Simulation summary

r2SCAN gives B33 NiTi (space group Cmcm, No. 63) (r²SCAN geometry, a < c < b setting) a ballistic conductance per area (across the (001) plane) of 0.363 ×10¹⁵ S/m², a ballistic conductance per area (across the (100) plane) of 0.392 ×10¹⁵ S/m², a ballistic conductance per area (across the (010) plane) of 0.308 ×10¹⁵ S/m², a ballistic conductance per area (across the (110) plane) of 0.386 ×10¹⁵ S/m², a ballistic conductance per area (across the (101) plane) of 0.412 ×10¹⁵ S/m² and a ballistic conductance per area (across the (011) plane) of 0.353 ×10¹⁵ S/m².